DFT results

[HSE06 ΔSCF on r2SCAN geometries] alpha-Al2O3, v_O, charge -2, atom: O with 3 Al at 1.74 to 1.83 Å, 2.9 Å from the defect (remark: such values missed their lab check): ΔBE(O 1s) vs. defect-free bulk = -2.20 eV